Computed values

According to PBE0-D3(BJ)//ωB97X-D3(BJ), the gas-phase dissociative ionization e⁻ + Mg(OH)(OEt) → Mg(OH)⁺ + OEt + 2 e⁻ (remark: not checked against measurements; a structure keeps a stray imaginary mode) has a thermochemical threshold energy at 0 K of 11.28 eV.

According to ωB97M-V//ωB97X-D3(BJ), the gas-phase dissociative ionization e⁻ + AsMe2(NHMe) → AsMe(NHMe) + CH3⁺ + 2 e⁻ (remark: not checked against measurements) has a thermochemical threshold energy at 0 K of 12.34 eV.

At the ωB97M-V//ωB97X-D3(BJ) level, the gas-phase dissociative electron attachment e⁻ + SiF3(dmp) → SiF3 + dmp⁻ (dmp: 3-dimethylaminopropyl) (remark: not checked against measurements) shows a thermochemical threshold energy at 0 K of 4.46 eV.

At the PBE0-D3(BJ)//ωB97X-D3(BJ) level, the gas-phase dissociative electron attachment e⁻ + GeMe3(OPh) → GeMe3 + OPh⁻ (remark: not checked against measurements) shows a thermochemical threshold energy at 0 K of 1.06 eV.

At the PBE0-D3(BJ)//ωB97X-D3(BJ) level, the process CuF2(g) + e⁻ → CuF(g) + F⁺(g) + 2e⁻ (remark: not checked against measurements) shows a thermochemical threshold energy at 0 K of 21.24 eV.

At the B2GP-PLYP-D3(BJ)//ωB97X-D3(BJ) level, the gas-phase ion-pair formation e⁻ + IrCp(CO)(NH3) → IrCp(CO)⁻ + NH3⁺ + e⁻ (remark: not checked against measurements) shows a thermochemical threshold energy at 0 K of 9.96 eV.

At the PBE0-D3(BJ)//ωB97X-D3(BJ) level, the gas-phase dissociative ionization e⁻ + GaMe2(tBu) → GaMe2 + tBu⁺ + 2 e⁻ (remark: not checked against measurements) shows a thermochemical threshold energy at 0 K of 9.29 eV.

At the PBE0-D3(BJ)//ωB97X-D3(BJ) level, the gas-phase dissociative electron attachment e⁻ + HfPh(OMe)3 → HfPh(OMe)2 + OCH3⁻ (remark: not checked against measurements) shows a thermochemical threshold energy at 0 K of 3.77 eV.

At the ωB97M-V//ωB97X-D3(BJ) level, the gas-phase dissociative ionization e⁻ + BuPO3H2 → CH2CH2P(O)(OH)2⁺ (rearranged) + C2H5 + 2 e⁻ (parent molecule: butylphosphonic acid) (remark: not checked against measurements) shows a thermochemical threshold energy at 0 K of 11.26 eV.

At the B2GP-PLYP-D3(BJ)//ωB97X-D3(BJ) level, the gas-phase ion-pair formation e⁻ + Ni(allyl) → Ni⁻ + allyl⁺ + e⁻ (remark: not checked against measurements) shows a thermochemical threshold energy at 0 K of 8.89 eV.

At the CCSD(T)//ωB97X-D3(BJ) level, the gas-phase electron-impact dissociative ionization e + CH2FCH2 → C2H4⁺ + F + 2e (parent molecule: 2-fluoroethyl radical) (remark: not checked against measurements) shows a thermochemical threshold energy at 0 K of 12.40 eV.

According to ωB97M-V//ωB97X-D3(BJ), the gas-phase DEA reaction CF3OH + e⁻ → CF3O + H⁻ (parent molecule: trifluoromethanol) (remark: not checked against measurements) has a thermochemical threshold energy at 0 K of 4.24 eV.

According to PBE0-D3(BJ)//ωB97X-D3(BJ), the gas-phase dissociative electron attachment e⁻ + MgHEt → MgH⁻ + C2H5 (remark: not checked against measurements) has a thermochemical threshold energy at 0 K of 1.44 eV.

At the PBE0-D3(BJ)//ωB97X-D3(BJ) level, the gas-phase dissociative ionization e⁻ + GaMe(OtBu) → Ga(OtBu) + CH3⁺ + 2 e⁻ (remark: not checked against measurements) shows a thermochemical threshold energy at 0 K of 10.94 eV.

At the B2GP-PLYP-D3(BJ)//ωB97X-D3(BJ) level, the gas-phase DEA reaction SnHBr3 + e⁻ → SnBr3 + H⁻ (remark: not checked against measurements) shows a thermochemical threshold energy at 0 K of 2.19 eV.

At the B2GP-PLYP-D3(BJ)//ωB97X-D3(BJ) level, the process BiF5(g) + e⁻ → BiF4(g) + F⁺(g) + 2e⁻ (remark: not checked against measurements) shows a thermochemical threshold energy at 0 K of 19.97 eV.

At the PBE0-D3(BJ)//ωB97X-D3(BJ) level, the process SnF2Cl2(g) + e⁻ → SnF2Cl(g) + Cl⁺(g) + 2e⁻ (remark: not checked against measurements) shows a thermochemical threshold energy at 0 K of 16.47 eV.

At the B2GP-PLYP-D3(BJ)//ωB97X-D3(BJ) level, the gas-phase dissociative electron attachment e⁻ + SiF3(OSiMe3) → SiF3 + OSiMe3⁻ (remark: not checked against measurements) shows a thermochemical threshold energy at 0 K of 3.35 eV.

At the r2SCAN-D4//ωB97X-D3(BJ) level, the electron-induced heterolytic cleavage NiH2 → NiH⁺ + H⁻ in the gas phase (remark: not checked against measurements; a ground state's spin is unsure) shows a thermochemical threshold energy at 0 K of 10.07 eV.

At the r2SCAN-D4//ωB97X-D3(BJ) level, the gas-phase dissociative ionization e⁻ + Zn(NCO)2 → Zn(NCO)⁺ + NCO + 2 e⁻ (remark: not checked against measurements) shows a thermochemical threshold energy at 0 K of 13.28 eV.

According to ωB97M-V//ωB97X-D3(BJ), the gas-phase dissociative ionization e⁻ + MoOS2 → MoOS⁺ + S + 2 e⁻ (remark: not checked against measurements) has a thermochemical threshold energy at 0 K of 12.31 eV.

At the B2GP-PLYP-D3(BJ)//ωB97X-D3(BJ) level, the CH3⁺ + C2H3 + 2e⁻ fragmentation channel of gas-phase C3H6 under electron impact (parent molecule: propene) (remark: this method's mean absolute error is over its lab check's limit) shows a thermochemical threshold energy at 0 K of 14.02 eV.

At the CCSD(T)//ωB97X-D3(BJ) level, the gas-phase dissociative ionization e⁻ + AlBr2 → AlBr⁺ + Br + 2 e⁻ (remark: not checked against measurements) shows a thermochemical threshold energy at 0 K of 11.36 eV.

According to B2GP-PLYP-D3(BJ)//ωB97X-D3(BJ), the gas-phase dissociative electron attachment e⁻ + thiophene → C4H3S⁻ (SMILES [c]1ccsc1) + H (remark: not checked against measurements) has a thermochemical threshold energy at 0 K of 3.36 eV.